Simulation summary

According to DFT-HSE06, a N-on-B antisite defect paired with a B vacancy defect (N_B–Vac_B) in hexagonal boron nitride (at the measured lattice, charge +1, spin 1, about C2v symmetry, nucleus: B with 3 N at 1.47 to 1.48 Å, 2.46 Å from the atom with the most spin) (remark: in a test radical the isotropic part was over 25% off the all-electron value) has an isotropic ¹¹B hyperfine coupling constant of -0.86 MHz and a dipolar hyperfine coupling T of ¹¹B (A∥ = a_iso + 2T) of 1.50 MHz.